Simulation summary

HSE06 predicts that a near-interface V_O–F defect in the o-Hf0.5Zr0.5O2(100)/a-SiO2 stack (a-SiO2 side of interface 1, d = 5.7 Å) (remark: one site in one model; includes a wider rearrangement of the stack; not checked against measurements) has a binding energy (positive if bound) relative to interstitial F 5.9 Å into the amorphous SiO2 (Fermi level at the VBM of orthorhombic Hf0.5Zr0.5O2) of 2.87 eV and a binding energy (positive if bound) relative to interstitial F 5.9 Å into the amorphous SiO2 (Fermi level at mid-gap of orthorhombic Hf0.5Zr0.5O2) of 2.87 eV.